Crystal, Method, Work of separation W_sep [J m⁻²], Shortest nearest-neighbour distance across the interface [angstrom], Interface dipole (ID) [eV]
"Se (10-10) [P3_121]/As2O5 (110) [P2_12_12_1] junction, coincidence cell 2", r2SCAN+rVV10, 0.357, 1.64, -1.85